First-principles data

Nb1 Ru4 Sc3 (space group I4/mmm, tetragonal)
functional: DFT-r2SCAN
bulk modulus B<sub>0</sub>: 179 GPa